DFT results

| formula | case | functional | remark | log10 of the forward rate constant in s⁻¹ at 200 °C | log10 of the forward rate constant in s⁻¹ at 300 °C | log10 of the forward rate constant in s⁻¹ at 400 °C | decadic logarithm of the reactive sticking coefficient at 300 °C in the absence of blocking by the layer |
|---|---|---|---|---|---|---|---|
| reaction Ir(MeCp)(cod)* → Ir(MeCp)* + cod* on Ir(111) precovered with 0.6 (MeCp) per nm² | 1.61 nm² cell, cod: 1,5-cyclooctadiene | harmonic transition-state theory on rev-vdW-DF2 | this method missed its lab check on clean surfaces' barriers; DFT didn't follow the whole path; may be too fast, as any rise to the separated fragments isn't counted | -5.6 | -2.3 | 0.0 | -9.9 |